Computed values

an As vacancy near the interface of pseudomorphic In0.5Al0.5As on In0.5Ga0.5As(001), 3.7 Å into the In0.5Ga0.5As from interface 1, at a site bonded to 2 Ga + 2 In by HSE06 (remark: one site in one model; this method missed its lab check) => effective correlation energy U for defect charge q = +2 -0.58 eV, effective correlation energy U for defect charge q = +1 1.36 eV
Al-site Zn near the a-Al2O3/a-InGaZnO4 interface, layer: amorphous Al2O3, distance from interface 2: 4.9 Å, bonded atoms: 5 O by HSE06 (remark: one site in one model; involves a charge at which the stack's own anions bond to each other; this method missed its lab check) => effective correlation energy U for defect charge q = 0 0.15 eV
interstitial H near the GeO2/Ge(110) interface, distance to interface 2 = 5.6 Å, in a-GeO2, CN(O) = 1 at q = +1, CN(O) = 1 at q = -1 by HSE06 (remark: one site in one model; its rebonding leaves an atom further out short of a bond; the H stays a proton, with its electrons on the stack's own atoms; this method missed its lab check) => effective correlation energy U for defect charge q = 0 -0.44 eV
interstitial H near the HfO2/GaAs(001) interface, the GaAs being Ga-terminated, 5.4 Å into the GaAs from interface 2, the lower cation-terminated (001) face of GaAs against HfO2, bonded to 1 As + 1 Ga at charge +1, bonded to 1 Ga at charge -1 by r²SCAN (remark: one site in one model; its depth differs with its charge; the same calculation in HSE06 missed its lab check) => effective correlation energy U for defect charge q = 0 -0.59 eV
Ga vacancy (V_Ga) near the heterojunction of pseudomorphic Al0.5Ga0.5N with GaN(0001), 6.2 Å inside GaN from its Ga-polar (0001) interface with Al0.5Ga0.5N (interface 1), bonded to 4 N by r²SCAN (remark: one site in one model; a broken-symmetry spin state; the same calculation in HSE06 missed its lab check) => effective correlation energy U for defect charge q = 0 0.88 eV
N on O's site near the interface of Al2O3 on Al0.25Ga0.75N(0001), 1.1 Å into the amorphous Al2O3 from interface 2, the N face, (000-1), of Al0.25Ga0.75N against Al2O3, at a site bonded to 3 Al by TASK (remark: one site in one model; the same calculation in HSE06 missed its lab check) => effective correlation energy U for defect charge q = 0 1.47 eV
Al on In's site near the interface of amorphous Al2O3 on amorphous In3GaZn2O8, 2.3 Å into the amorphous In3GaZn2O8 from interface 1, at a site bonded to 5 O by r²SCAN (remark: one site in one model; involves a charge at which the stack's own anions bond to each other; the same calculation in HSE06 missed its lab check) => effective correlation energy U for defect charge q = +1 0.14 eV
V_In close to the interface of Al2O3 and In-terminated InP(001), 3.5 Å deep in InP, measured from interface 1 (upper cation-terminated (001) face of InP against Al2O3), 4 P neighbours by TASK (remark: one site in one model; the defect moves or rebonds away from this site; includes a wider rearrangement of the stack; the same calculation in HSE06 missed its lab check) => effective correlation energy U for defect charge q = 0 -0.22 eV, effective correlation energy U for defect charge q = -1 -0.07 eV
interstitial H near the interface of SiO2 on Si0.75Ge0.25(001) strained to Si, 1.0 Å into the amorphous SiO2 from interface 2, bonded to 1 O at charge +1, bonded to 1 Si at charge -1 by HISS (remark: one site in one model; its rebonding leaves an atom further out short of a bond; the same calculation in HSE06 missed its lab check) => effective correlation energy U for defect charge q = 0 0.17 eV
Si monovacancy near the SiO2/Si(001) interface (model 3), d = 3.4 Å into Si from interface 1, 4 bonded Si neighbours by HSE06 (remark: one site in one model; a nearby site is lower; a lower state of another sort isn't counted; includes a wider rearrangement of the stack; this method missed its lab check) => effective correlation energy U for defect charge q = -1 0.38 eV
nitrogen substituting for oxygen in amorphous indium zinc oxide with In:Zn = 5:1, at the position of a host O atom formerly bound to In (2.05 Å), In (2.09 Å) and In (2.09 Å) by HSE06 (relaxed in HSE06) (remark: a learned potential made the glass; not checked against measurements, and a related check on crystals missed; one site in one model; may include the glass's own relaxation; includes a lasting rearrangement of the glass) => effective correlation energy U_eff -0.81 eV
an N vacancy near the interface of SiO2 on GaN(1-100), 0.5 Å into the GaN from interface 1, at a site bonded to 3 Ga + 1 Si by TASK (remark: one site in one model; the defect moves or rebonds away from this site; includes a wider rearrangement of the stack; the same calculation in HSE06 missed its lab check) => effective correlation energy U for defect charge q = +2 -0.70 eV
an O vacancy near the interface of monoclinic ZrO2(001) on amorphous SiO2, 4.6 Å into the amorphous SiO2 from interface 2, at a site bonded to 2 Si by TASK (remark: one site in one model; not converged with the cell's size; the same calculation in HSE06 missed its lab check) => effective correlation energy U for defect charge q = +1 -2.55 eV
O-site N near the a-HfO2/a-InGaZn4O7 interface, layer: amorphous HfO2, distance from interface 2: 5.5 Å, bonded atoms: 4 Hf by TASK (remark: one site in one model; includes a wider rearrangement of the stack; not converged with the cell's size; the same calculation in HSE06 missed its lab check) => effective correlation energy U for defect charge q = +4 -0.36 eV, effective correlation energy U for defect charge q = +3 0.72 eV, effective correlation energy U for defect charge q = +2 -0.13 eV, effective correlation energy U for defect charge q = +1 -0.53 eV, effective correlation energy U for defect charge q = 0 -0.54 eV
vacancy on the Ga site near the interface of Si3N4 on both polar surfaces of Al0.25Ga0.75N, 5.8 Å into the Al0.25Ga0.75N from interface 1, the metal face, (0001), of Al0.25Ga0.75N against Si3N4, site bonded to 4 N by HSE06 (remark: one site in one model; a broken-symmetry spin state; this method missed its lab check) => effective correlation energy U for defect charge q = 0 0.63 eV
Al vacancy in the near-interface region of SiO2 on polar-face Al0.25Ga0.75N, 5.9 Å into the Al0.25Ga0.75N from interface 1, the metal face, (0001), of Al0.25Ga0.75N against SiO2, site bonded to 4 N by HISS (remark: one site in one model; not converged with the cell's size; an unsure charge correction; the same calculation in HSE06 missed its lab check) => effective correlation energy U for defect charge q = -2 0.51 eV
C replacing Si near the SiO2/4H-SiC interfaces on both polar faces (model 3), interface 1: SiO2 on the (0001) Si-polar face of 4H-SiC, site 3.2 Å into the 4H-SiC, 4 C neighbours by r²SCAN (remark: one site in one model; the same calculation in HSE06 missed its lab check) => effective correlation energy U for defect charge q = 0 2.51 eV
an O vacancy near the interface of amorphous SiO2 on β-Ga2O3(-201), 0.4 Å into the amorphous SiO2 from interface 2, at a site bonded to 2 Ga + 1 Si by r²SCAN (remark: one site in one model; the same calculation in HSE06 missed its lab check) => effective correlation energy U for defect charge q = +1 0.26 eV
O interstitial near the amorphous Al2O3/amorphous InGa3Zn2O8 interface, a-InGa3Zn2O8, 0.8 Å from interface 1, bonding 1 O + 1 Zn (charge +1) / 1 Al + 1 Ga + 1 Zn (charge -2) by r²SCAN (remark: one site in one model; includes a wider rearrangement of the stack; the defect moves or rebonds away from this site; not converged with the cell's size; its depth differs with its charge; the same calculation in HSE06 missed its lab check) => effective correlation energy U for defect charge q = -1 -0.96 eV
N on O's site near the interface of Al2O3 on GaN(0001), 1.1 Å into the amorphous Al2O3 from interface 2, the N face, (000-1), of GaN against Al2O3, at a site bonded to 3 Al by r²SCAN (remark: one site in one model; the same calculation in HSE06 missed its lab check) => effective correlation energy U for defect charge q = 0 1.54 eV
interstitial O in amorphous InGaZnO4 of low density (5.53 g/cm³), at a site where it rests at charge 0 as a peroxide ion, with O bonded to Zn at 1.96 Å, In at 2.13 Å, and O bonded to In at 2.18 Å, In at 2.24 Å, In at 2.33 Å by DD-PBE0 (remark: a learned potential made the glass; not checked against measurements, and a related check on crystals missed; a single hole may be bound too weakly; one site in one model; includes a lasting rearrangement of the glass) => effective correlation energy U_eff -0.90 eV
a Ga vacancy near the interface of Al2O3 on As-terminated In0.5Ga0.5As(001), 8.4 Å into the In0.5Ga0.5As from interface 2, the lower As-terminated (001) face of In0.5Ga0.5As against Al2O3, at a site bonded to 4 As by HSE06 (remark: one site in one model; this method missed its lab check) => effective correlation energy U for defect charge q = -2 0.43 eV
Si on Hf's site near the interface of amorphous HfO2 on amorphous SiO2, 0.3 Å into the amorphous HfO2 from interface 2, at a site bonded to 7 O by TASK (remark: one site in one model; not converged with the cell's size; the same calculation in HSE06 missed its lab check) => effective correlation energy U for defect charge q = 0 4.95 eV, effective correlation energy U for defect charge q = -1 -0.07 eV
O-site N near the a-SiO2/a-InGaZnO4 interface, distance to interface 1 = 1.3 Å, in a-InGaZnO4, nearest neighbors 1 × Ga, 2 × In by TASK (remark: one site in one model; includes a wider rearrangement of the stack; a lower state of another sort isn't counted; not converged with the cell's size; an unsure charge correction; the same calculation in HSE06 missed its lab check) => effective correlation energy U for defect charge q = +4 0.63 eV